a free-standing (100) film of 6 cation layers cut from antipolar orthorhombic (Pbca) HfO2, indexed on a 10.0 × 5.2 × 5.0 Å cell, with 1 × (O replaced by NH) on each face per 26 Å² cell / r2SCAN on r2SCAN+rVV10 geometries (remark: not checked against measurements; the bare film is only metastable) / energy change from the bare film (per O replaced by NH, taking up NH3 and giving off H2O, negative if favorable): 1.125 eV
AsGa, complex of the Ga vacancy and S incorporated on the As sublattice, charge -1, spin 1/2, about Cs symmetry / DD-PBE0 on HSE06 geometries / net spin on all the As atoms: 0.83 electrons / net spin on all the Ga atoms: 0.17 electrons / net spin on all the S atoms: 0.00 electrons
amorphous oxide with a metal composition of In:Ga:Zn = 5:1:3, O atom (bonded to 2 In and 2 Zn; 3.65 Å from the defect) at an O vacancy holding one H (charge +1; as H on metal; the missing O was bonded to 2 In and 2 Zn; nearest metals Zn at 1.8 Å, In at 2.2 Å, In at 2.2 Å, Zn at 2.9 Å and Zn at 3.5 Å) / DFT (r2SCAN) (remark: not checked against measurements; a learned potential made the glass; without the cell's charged background, about 0.2 eV higher per unit of positive charge; with the core hole its sign may differ) / initial-state O 1s binding-energy shift (relative to its element's mean in the defect-free film): -0.05 eV / initial-state O 1s binding-energy shift (relative to the same atom without the defect): 0.04 eV
interstitial H at the coincidence interface of Si-terminated NiSi2(111) with O-terminated α-quartz SiO2(0001), most stable interstitial site, one solute atom per 0.88 nm², matched at 7:4 surface cells, rotated by 19.1°, SiO2 strained by 2.4% and 2.4% / DFT (r2SCAN) (remark: not checked against measurements; an idealized interface, with no sites tried inside the SiO2; the partner has distorted) / segregation energy from an interstitial site in bulk NiSi2 (negative if bound): -2.06 eV
Ru(0001) with one hcp-bound O atom per four top-layer Ru atoms (2×2 periodicity), C atom (in C8H20N2Si; bonded to 3 H and C; one of 4 alike) of reacted SiH2(NEt2)2 (split into C8H20N2Si (on O and Ru) and 2 × H (on Ru)), coverage 0.57 per nm² / PBEsol ΔSCF on r2SCAN+rVV10 geometries (remark: not checked against measurements; other products may be lower) / core-level C 1s binding-energy shift (relative to C bonded to 3 H and C in gaseous SiH2(NEt2)2, after adding the adsorbate-free surface's work function): -0.16 eV
vacant O site near the boundary between non-crystalline Al2O3 and non-crystalline SiO2, 6.1 Å into the amorphous SiO2 from interface 1, total charge 0, reaction: among the atoms of Si-Si + a free H atom, a step that forms Si-H / LC-ωPBE (remark: one path at one site in one model; a more direct path may be much lower; not checked against measurements) / energy of the transition state relative to the neutral site alone and a free H atom: 0.11 eV
bilayer of GaSe-type In2SSe (S-In-In-Se from the bottom) in AbbA BccB stacking, sites lettered from the bottom, anions in capitals / HSE06 on r2SCAN+rVV10 geometries (remark: not checked against measurements) / valence band maximum relative to the vacuum above (at 0.19 of the way from Γ to K): -6.221 eV / share of the valence band maximum on layer 1 from the bottom: 62 % / share of the valence band maximum on layer 2 from the bottom: 38 % / conduction band minimum relative to the vacuum above (at Γ): -4.186 eV / share of the conduction band minimum on layer 1 from the bottom: 33 % / share of the conduction band minimum on layer 2 from the bottom: 67 %
threefold-coordinated Si atom bonded to two Ge and one O close to the interface between a HfO2/SiO2 bilayer and Si0.75Ge0.25(001) epitaxially strained to Si, 0.4 Å into the Si0.75Ge0.25 from interface 4, the lower (001) face of Si0.75Ge0.25 against SiO2, total charge 0, reaction: Si• + HF → Si-F + H / hybrid DFT (HSE06) (remark: one path at one site in one model; the released atom ends up bonded, not free; an end point may not be fully relaxed; more than one step, with one saddle converged; not checked against measurements) / reverse barrier: 2.65 eV
C-type O3Y2, complex of the Y vacancy and N incorporated on the O sublattice, charge 0, spin 1, on the Y site with 6 O at a mean 2.28 Å, about C1 symmetry, nucleus: N with 1 O at 1.26 Å and 2 Y at 2.70 to 2.75 Å, part of the defect and with the most spin / hybrid DFT (HSE06) / principal ¹⁴N hyperfine value (smallest in size): -14.7 MHz / principal ¹⁴N hyperfine value (middle in size): 39.1 MHz / principal ¹⁴N hyperfine value (largest in size): 41.8 MHz / core-polarization part of the isotropic ¹⁴N hyperfine coupling: -35.2 MHz
entrance complex for the Al(C2H4)(C2H5)2 + H2 abstraction channel of the gas-phase H + Al(C2H5)3 reaction, doublet / PW6B95-D3(BJ)//ωB97X-D3(BJ) (remark: not checked against measurements) / enthalpy at 298 K relative to the separated reactants: -77.7 kJ/mol
C on Si's site with added H near the interface of nitrided SiO2 on 4H-SiC(11-20), 0.9 Å into the 4H-SiC from interface 1 / DFT (r2SCAN) (remark: one site in one model; shallow levels aren't counted; the passivant doesn't stay bonded at the defect) / stable charge with the Fermi level at the VBM of 4H-SiC: 1 e / stable charge with the Fermi level at the CBM of 4H-SiC: -1 e
cubic O3SrTi, Ce incorporated on the Ti sublattice, with the pure elements as reservoirs / r2SCAN with HSE06 band edges (remark: not checked against measurements) / formation energy with Fermi level in mid gap: 1.81 eV / most stable charge with Fermi level in mid gap: 0.00 e
AlN(0001) with three OH and one H2O per four outermost Al atoms, one on each, surface O atom (bonded to Al, and to B of the adsorbate; level with the adsorbate-free surface's top heavy atom) beside intact adsorbed BCl3, coverage 1.00 per nm² / r2SCAN on r2SCAN+rVV10 geometries (remark: the slab has an unscreened polarization field; the surface is metastable, as it has a lower form; a bond of the surface opens) / Bader charge of O (ground state): -1.64 e / Bader charge of O (with the core hole, counting its charge): -0.93 e
bare β-Si3N4(0001), C atom (in C8H12Pt; bonded to 3 H and Pt; C-Pt 2.05 Å) of reacted Pt(MeCp)Me3 (split into C9H15Pt (on N and Si) and H (on N)), coverage 0.67 per nm² / r2SCAN+rVV10 (remark: the surface is metastable, as it has a lower form; other products may be lower) / shortest bond length C-H: 1.09 Å / longest bond length C-H: 1.10 Å / height above the adsorbate-free surface's top heavy atom: 3.8 Å
monoclinic O2Zr, complex of Ta incorporated on the Zr sublattice and Cl incorporated on the O sublattice, charge +1, spin 1/2, on the O site with 3 Zr at a mean 2.09 Å, about C1 symmetry, nucleus: Zr with 7 O at 2.04 to 2.25 Å, 3.34 Å from the atom with the most spin / hybrid DFT (HSE06) (remark: hardly checked against measurements for such a metal; the isotropic part is numerically unsure by about 3 MHz; the isotropic part lacks core polarization) / isotropic ⁹¹Zr hyperfine coupling a: -13.6 MHz
Si0.5Ge0.5(100)-(2×1):H, one H per dimer atom, with an Cl areal density of 3.3 nm⁻² replacing H, recoil ejection of SiCl from the surface, kick along the outward normal to the group SiCl as a whole, which has 3 Si-Ge bonds to the surface and whose Si lies 1.93 Å below the highest atom, 1.22 nm² cell at 0 K, one trajectory after a recoil of 8.046 eV / r2SCAN molecular dynamics / force pulling the SiCl back (at 10.31 fs): 3.14 eV/Å / force pulling the SiCl back (at 23.69 fs): 4.17 eV/Å / force pulling the SiCl back (at 36.5 fs): 2.49 eV/Å / force pulling the SiCl back (at 54.1 fs): 1.62 eV/Å / force pulling the SiCl back (at 73.9 fs): 1.10 eV/Å / force pulling the SiCl back (at 98.1 fs): 0.84 eV/Å
N out-diffusion at the Mo(111) surface, the most weakly bound atom of an adsorbed layer of 9.7 N atoms/nm² (5 per cell), with the others left on the surface, from its most stable site up to 2.15 Å deep to that on the surface / rev-vdW-DF2 (remark: not checked against measurements; the layer reconstructs the surface, and other reconstructions may be lower; metastable, as a structure with one of the layer's atoms under the surface lies lower; a whole plane shifted sideways, so it may depend on the slab's size; rough, as the saddle is mainly a motion of other atoms; the saddle leads to a state with another adatom moved) / zero-point correction to the barrier: -0.03 eV / rate prefactor (300 °C): 8.3e+12 s⁻¹
freestanding 1L h-BN, recoil ejection of N from the surface, kick 50° from the outward normal at a random open azimuth to the N atom, which has 3 N-B bonds to the surface and is outermost, 4.06 nm² cell at 0 K / r2SCAN molecular dynamics (remark: it probably has to squeeze past another atom) / threshold recoil energy: 21.1 eV / ratio of the threshold recoil energy to the frozen-atom removal energy: 1.60
amorphous InGaZnO4, O atom (bonded to 1 In and 2 Ga; 3.75 Å from the defect) at an O vacancy with one H 3.5 Å away (charge -1; as H on metal; the missing O was bonded to 3 In and 1 Ga; the metals nearest to the vacant site are In at 1.6 Å, In at 1.8 Å, In at 2.2 Å, Zn at 3.5 Å and Ga at 3.6 Å) / HSE06 on r2SCAN geometries (remark: such values missed their lab check; a learned potential made the glass; metals trap two of the electrons, and in HSE06 such forms are almost never as stable as charge +1) / quadrupole coupling C_Q of ¹⁷O: 5.68 MHz
amorphous oxide of In and Ga in the atomic ratio 1:2, O atom (bonded to 1 In and 2 Ga; 3.52 Å from the defect) at an O vacancy with one H 2.3 Å away (charge -1; as H on metal; the missing O was bonded to 1 In and 3 Ga; the metals nearest to the vacant site are Ga at 1.6 Å, Ga at 1.7 Å, Ga at 2.3 Å, In at 2.7 Å and Ga at 3.3 Å) / LAK on r2SCAN geometries (remark: such values missed their lab check; a learned potential made the glass; metals trap two of the electrons, and in HSE06 such forms are almost never as stable as charge +1) / quadrupole coupling C_Q of ¹⁷O: -4.24 MHz
H_i in a-In-Si-O (In:Si = 14:1), 152-atom sample no. 2, Fermi level at the conduction band minimum, against ½H2 / DD-PBE0 (remark: a learned potential made the glass; not checked against measurements; includes a lasting rearrangement of the glass) / formation energy at the most stable site (charge -1, as a hydroxyl beside two trapped electrons): -0.12 eV
reaction Rh(Me-amd)(CO)2* → Rh(Me-amd)(CO)* + CO* on Rh(111) precovered with 10.2 H per nm², 1.57 nm² cell, Me-amd: N,N'-dimethylacetamidinate / harmonic transition-state theory on rev-vdW-DF2 (remark: this method missed its lab check on clean surfaces' barriers; may be too fast, as any rise to the separated fragments isn't counted) / log10 of the reaction probability per collision from the gas (300 °C, if the layer doesn't block it): 0.0
reaction dmbd* → CH3C(CH)C(CH2)CH3* + H* on Al/Ru-terminated RuAl(110), dmbd: 2,3-dimethylbutadiene / harmonic transition-state theory on r2SCAN+rVV10//rev-vdW-DF2 (remark: the same calculation in rev-vdW-DF2 missed its lab check on barriers; the slab's lower magnetic state isn't used) / log10 of the forward rate constant in s⁻¹ (200 °C): 11.8 / log10 of the forward rate constant in s⁻¹ (300 °C): 12.0 / log10 of the forward rate constant in s⁻¹ (400 °C): 12.2 / log10 of the backward rate constant in s⁻¹ (300 °C, per site at unit coverages): 7.7 / log10 of the reaction probability per collision from the gas (300 °C): 0.0
interstitial H2 molecule in amorphous In-Ga-Zn oxide (In:Ga:Zn = 4:1:1), mean over sites beside voids / r2SCAN + transition-state theory (remark: a learned potential made the glass; not checked against measurements) / log10 of the lowest-barrier hop's rate per second (charge 0, H2 moves to another place, at 100 °C): -1.8